DFT results

[PBEsol] WC-type vanadium nitride: calculated VBM–CBM gap = 0.00 eV; vs experimental value: VN (NaCl type, Fm-3m): band gap = 0 eV (a metal, no gap)
[PBE] CdCoTe2 in P-4m2: calculated VBM–CBM gap = 0.19 eV
[PBEsol+D3(BJ)] In3Al2GaSe6, 2D slab: calculated VBM–CBM gap = 1.81 eV
[r2SCAN] B2NP in P3m1: calculated VBM–CBM gap = 0.00 eV